First-principles data

Compound & Symmetry & Case & Method & Remark & Result \\
\hline
ordered Mg0.5Zn0.5Se & P-4m2, no. 115 & - & r2SCAN+rVV10 & - & largest principal value of the r2SCAN BTE lattice thermal conductivity tensor at 300 K 15.90 W/m·K \\
CrVO4-type indium(III) phosphate & - & - & r2SCAN & - & largest principal value of the r2SCAN BTE lattice thermal conductivity tensor at 300 K 13.77 W/m·K \\
MgSrBaSb2 & Cmc21, no. 36 & - & r2SCAN+rVV10 & - & largest principal value of the r2SCAN BTE lattice thermal conductivity tensor at 300 K 2.57 W/m·K \\
PdMn3S6 & C2/m, no. 12 & temperature: 300 & r2SCAN & without scattering by electrons or spins & largest principal value of the r2SCAN BTE lattice thermal conductivity tensor at 300 K 2.30 W/m·K; direction-averaged phonon thermal conductivity of the isotopically pure crystal at 300 K from the Boltzmann transport equation with r2SCAN 1.63 W/m·K; r2SCAN phonon thermal conductivity in the a direction at 300 K from Boltzmann transport theory 1.26 W/m·K; r2SCAN lattice thermal conductivity κ_L in the b direction at 300 K from the phonon Boltzmann equation 2.30 W/m·K; κ_L,c(300 K) from DFT (r2SCAN) + phonon BTE 1.26 W/m·K \\
ordered Mg0.5Zn0.5S & Pna21, no. 33 & temperature: 300 & r2SCAN & - & largest principal value of the r2SCAN BTE lattice thermal conductivity tensor at 300 K 13.69 W/m·K; direction-averaged phonon thermal conductivity of the isotopically pure crystal at 300 K from the Boltzmann transport equation with r2SCAN 13.00 W/m·K; proportion of heat-carrying phonon scattering due to four-phonon interactions in an r2SCAN BTE calculation at 300 K 8.5 %; phonon mean free path at 50% cumulative lattice thermal conductivity at 300 K (BTE, r2SCAN) 178.8 nm; r2SCAN phonon thermal conductivity in the a direction at 300 K from Boltzmann transport theory 11.73 W/m·K; r2SCAN lattice thermal conductivity κ_L in the b direction at 300 K from the phonon Boltzmann equation 12.34 W/m·K \\
SnGa4Sb2Te & I-42m, no. 121 & - & r2SCAN+rVV10 & - & largest principal value of the r2SCAN BTE lattice thermal conductivity tensor at 300 K 14.77 W/m·K \\
GeTeO5 & P21, no. 4 & - & r2SCAN & - & largest principal value of the r2SCAN BTE lattice thermal conductivity tensor at 300 K 6.69 W/m·K \\
InScO3 & P63cm, no. 185 & - & r2SCAN & - & largest principal value of the r2SCAN BTE lattice thermal conductivity tensor at 300 K 3.53 W/m·K \\
GaMg2AgTe4 & I-42m, no. 121 & - & r2SCAN & - & largest principal value of the r2SCAN BTE lattice thermal conductivity tensor at 300 K 2.75 W/m·K \\
Cu2BeSnTe4 & I-4 & - & r2SCAN & - & largest principal value of the r2SCAN BTE lattice thermal conductivity tensor at 300 K 8.71 W/m·K; r2SCAN isotope effect P = (κ_pure − κ_nat)/κ_nat on the lattice thermal conductivity at 300 K 2.5 % \\
BeCu2SiTe4 & I-4, no. 82 & temperature: 300 & r2SCAN+rVV10 & - & largest principal value of the r2SCAN BTE lattice thermal conductivity tensor at 300 K 12.67 W/m·K; direction-averaged phonon thermal conductivity of the isotopically pure crystal at 300 K from the Boltzmann transport equation with r2SCAN 13.05 W/m·K; proportion of heat-carrying phonon scattering due to four-phonon interactions in an r2SCAN BTE calculation at 300 K 13.1 %; phonon mean free path at 50% cumulative lattice thermal conductivity at 300 K (BTE, r2SCAN) 174.9 nm; r2SCAN phonon thermal conductivity in the a direction at 300 K from Boltzmann transport theory 12.67 W/m·K; r2SCAN lattice thermal conductivity κ_L in the b direction at 300 K from the phonon Boltzmann equation 12.67 W/m·K \\
chalcopyrite SnBeAs2 & - & - & r2SCAN & - & largest principal value of the r2SCAN BTE lattice thermal conductivity tensor at 300 K 26.68 W/m·K \\